First-principles data

SiBr4 adsorbed on Si-terminated NbSi2(10-12) / r²SCAN+rVV10//rev-vdW-DF2 (remark: the same calculation in rev-vdW-DF2 missed its lab check) / energy of adsorption (negative = exothermic) -0.51 eV / formation energy w.r.t. HBr(g) + SiH4(g) + H2(g) -3.65 eV
1,3-dimethylimidazol-2-ylidene adsorbed on dried amorphous SiO2, with strained, exposed Si and 1.4 free OH per nm², coverage 0.69 per nm², intact / ωB97M-V//r²SCAN+rVV10 (remark: the same calculation in r2SCAN+rVV10 missed its lab check; one small patch, and a learned potential made the glass; the surface is metastable, as it has a lower form) / adsorption energy, defined as E(adsorbate/surface) − E(surface) − E(free adsorbate) -2.81 eV
AlMe2Cl adsorbed on bare Si(100), with buckled dimers (p(2×2)), coverage 0.85 per nm², intact / rev-vdW-DF2//r²SCAN+rVV10 (remark: the same calculation in r2SCAN+rVV10 missed its lab check; partly dissociated, with a bond stretched by over 18%; counts from the monomer, though the vapour can be largely dimers; at best metastable, as a reacted form is lower in r2SCAN+rVV10) / adsorption energy, defined as E(adsorbate/surface) − E(surface) − E(free adsorbate) -1.81 eV
Hf(NMe2)4 adsorbed on fluorinated wurtzite ZnO(10-10), with 11.9 F per nm², coverage 0.50 per nm², intact / r²SCAN+rVV10 (remark: not checked against measurements; the surface is metastable, as it has a lower form; a bond of the surface opens) / adsorption energy, defined as E(adsorbate/surface) − E(surface) − E(free adsorbate) -2.94 eV
c-C(CH2)CHCHCHCH/Ir(211) / RPBE//rev-vdW-DF2 (remark: the same calculation in rev-vdW-DF2 missed its lab check) / energy of adsorption (negative = exothermic) -2.47 eV / reaction energy of formation from gaseous CH4 and gaseous H2 5.97 eV
SiMe3(NHSiMe3) adsorbed on hydroxylated α-Al2O3(0001), with 15.3 bridging OH per nm², adsorbed without dissociation, 0.73/nm² / HSE06-D3//r²SCAN+rVV10 (remark: not checked against measurements) / adsorption energy, defined as E(adsorbate/surface) − E(surface) − E(free adsorbate) -0.96 eV
CH2 adsorbed on Ru(0001), with a quarter layer of O in hcp hollows (2×2), coverage 0.99 per nm², intact / r²SCAN+rVV10 (remark: not checked against measurements) / adsorption energy, defined as E(adsorbate/surface) − E(surface) − E(free adsorbate) -4.27 eV
GaMe3 adsorbed on bare TiN(111), ending in Ti, coverage 1.08 per nm², intact / vdW-DF2 (remark: the same calculation in r2SCAN+rVV10 missed its lab check; at best metastable, as a reacted form is lower in r2SCAN+rVV10) / adsorption energy, defined as E(adsorbate/surface) − E(surface) − E(free adsorbate) -1.33 eV
C2H4_ads on rhodium (111) / r²SCAN+rVV10//rev-vdW-DF2 (remark: the same calculation in rev-vdW-DF2 missed its lab check; the slab's lower magnetic state isn't used) / energy of adsorption (negative = exothermic) -1.49 eV / reaction energy of formation from gaseous CH4 and gaseous H2 1.12 eV
InMe3 adsorbed on GaN(0001), with NH2 on three in four of the top Ga atoms and NH3 on the rest, adsorbed without dissociation, 0.95/nm² / HSE06-D3//r²SCAN+rVV10 (remark: not checked against measurements; the slab has an unscreened polarization field) / adsorption energy, defined as E(adsorbate/surface) − E(surface) − E(free adsorbate) -0.90 eV
AlMe2Cl adsorbed on bare α-MoO3(010), adsorbed without dissociation, 0.77/nm² / r²SCAN+rVV10 (remark: not checked against measurements; the gap nearly closes, so it's sensitive to the cell and method; counts from the monomer, though the vapour can be largely dimers; at best metastable, as a reacted form is lower in r2SCAN+rVV10) / adsorption energy, defined as E(adsorbate/surface) − E(surface) − E(free adsorbate) -0.91 eV
OH adsorbed on aminated monoclinic HfO2(001), with 3.8 bridging NH2 and 3.8 bridging OH per nm², adsorbed without dissociation, 0.95/nm² / rev-vdW-DF2//r²SCAN+rVV10 (remark: not checked against measurements; the surface is metastable, as it has a lower form) / adsorption energy, defined as E(adsorbate/surface) − E(surface) − E(free adsorbate) -1.71 eV
SiH3(NMe2) adsorbed on bare anatase TiO2(101), coverage 0.86 per nm², intact / HSE06-D3//r²SCAN+rVV10 (remark: not checked against measurements) / adsorption energy, defined as E(adsorbate/surface) − E(surface) − E(free adsorbate) -1.26 eV
Zr(NEtMe)4 adsorbed on β-Si3N4(0001) with 6.0 NH2 and 6.0 NH per nm², adsorbed without dissociation, 0.67/nm² / r²SCAN+rVV10 (remark: not checked against measurements) / adsorption energy, defined as E(adsorbate/surface) − E(surface) − E(free adsorbate) -0.97 eV
SiMe3(NHSiMe3) adsorbed on bare Si0.5Ge0.5(100), with buckled dimers (p(2×2)), adsorbed without dissociation, 0.82/nm² / HSE06-D3//r²SCAN+rVV10 (remark: the same calculation in r2SCAN+rVV10 missed its lab check; one random arrangement of the alloy) / adsorption energy, defined as E(adsorbate/surface) − E(surface) − E(free adsorbate) -1.27 eV
aniline adsorbed on bare NiSi(010), in the setting Pnma, whose b is the shortest axis, coverage 0.89 per nm², intact / rev-vdW-DF2 (remark: not checked against measurements; may include a relaxation of the slab itself; the thin slab distorts; the surface is metastable, as it has a lower form) / adsorption energy, defined as E(adsorbate/surface) − E(surface) − E(free adsorbate) -1.90 eV